DFT results

With LAK, we obtain for a sheet of MoTe2 (+2% biaxial strain in its plane) an ionization energy of 5.02 eV.
Calculations on a two-dimensional (2D) nanosheet of ordered ZrS1.5Se0.5 with DFT (PBEsol) yield an ionization energy of 6.66 eV.
Calculations on a two-dimensional (2D) nanosheet of ordered Mg0.5Cd0.5Cl2 (uniaxial strain of +2% in the sheet plane, transverse to the shortest primitive vector) with PBE+D3(BJ) yield an ionization energy of 7.98 eV.
With DFT (LDA), we obtain for a sheet of SnO an ionization energy of 5.78 eV.
With PBE+D3(BJ), we obtain for a two-dimensional (2D) nanosheet of InScS3 an ionization energy of 6.52 eV.
With HSE03, we obtain for a sheet of Sb6STe8 (+0.8% biaxial strain in its plane) an ionization energy of 5.14 eV.
With RPBE, we obtain for a two-dimensional (2D) nanosheet of ordered W0.5Mo0.5S2 (ε_biax = -1.5% in plane) an ionization energy of 5.60 eV.
With DFT (PBE), we obtain for a two-dimensional (2D) nanosheet of BiSbS3 (remark: doubtful) an ionization energy of 6.10 eV.